Computed values

LAK gives Heusler ScPd2In in Fm-3m (on the lattice of TiPd2In) a N(E) within ~0.2 eV of E_F of 0.471 states/eV per atom and an average Fermi velocity of 6.819 10⁵ m/s.

WC gives Sc₄HfCd in No. 123 a N(E) within ~0.2 eV of E_F of 1.435 states/eV per atom.